DFT results

compound	symmetry	functional	average volume per atom [Å3/atom]
Ir2Ag5	C2/m	PBEsol	16.0